Within r²SCAN+rVV10, a Cl atom (in Cl3H5HfN3Ti; bonded to Ti; one of 2 alike) of the adsorbed product of the step Hf-N-H* + TiCl4 → Hf-N-TiCl3* + HCl (earlier: HfCl4 binds at N-H and loses Cl as HCl, then NH3 replaces the grafted group's Cl with NH2, releasing HCl (three times)) on NH2- and NH-covered beta-phase Si3N4(0001) (6.0 and 6.0 per nm², respectively) (0.67 nm⁻² coverage) (remark: the product may have lower forms) is found to have a bond length Cl-Ti of 2.34 Å and a height above the adsorbate-free surface's top heavy atom of 2.2 Å.